{"compound": "ZrAgSn2", "space_group": "#123", "method": "r2SCAN", "average DOS within approximately ±0.4 eV of the Fermi level [states/eV per atom]": 0.482}
{"compound": "BaPtBi3", "space_group": "#1", "system": "substitutional lanthanum impurity at the barium site, 1-in-6 replacement", "method": "HSE06", "average DOS within approximately ±0.4 eV of the Fermi level [states/eV per atom]": 0.403}